Simulation summary

We ran r²SCAN+rVV10 on the neutral point defect V<sub>Se</sub> (6-fold site) in Sb4 Se3 (R-3m) (28-atom cell, Sb-rich) (remark: doubtful: it includes the strain energy of another functional's geometry) and found that its formation energy E<sub>f</sub> is 1.51 eV.
We ran LDA on the neutral point defect V<sub>O</sub> (next to 4 Cd and 2 Mg) in ordered Mg<sub>0.5</sub>Cd<sub>0.5</sub>O (Pmmn) (32-atom cell, from the pure elements) (remark: doubtful: it includes the strain energy of another functional's geometry) and found that its formation energy E<sub>f</sub> is 3.75 eV.